Pb2Al2Si2O9 in Pbcn
functional: r2SCAN
electron band mass: 0.71 mₑ

NiCoGeO4 in Imma
functional: r2SCAN+U
electron band mass: 0.36 mₑ

monoclinic CuPaBO5 in No. 15
functional: r2SCAN
electron band mass: 8.30 mₑ

triclinic C20H12N2O8 in No. 2
functional: r2SCAN+rVV10
electron band mass: 6.70 mₑ

cubic KBaRhH6 in No. 216
functional: r2SCAN
electron band mass: 0.76 mₑ

orthorhombic Sr4CrTaO8 in No. 65
functional: r2SCAN+U
electron band mass: 1.50 mₑ

triclinic SbClF8 in No. 2
functional: r2SCAN+rVV10
electron band mass: 3.00 mₑ

NaPb2PuBr8 in P-1
functional: r2SCAN+rVV10
electron band mass: 12.00 mₑ

2H-tantalum(IV) selenide in No. 194
functional: r2SCAN+rVV10
electron band mass: 1.30 mₑ

orthorhombic Ba2ReO5 in No. 62
functional: r2SCAN
electron band mass: 3.40 mₑ

coesite (silicon(IV) oxide)
functional: r2SCAN
electron band mass: 0.48 mₑ
experiment: SiO2 (amorphous): electron mass = 0.5 m_e (film, tunnelling effective mass, thermally grown thin oxide, Fowler-Nordheim tunnelling)

monoclinic NaAcCoO4 in No. 11
functional: r2SCAN+U
electron band mass: 23.00 mₑ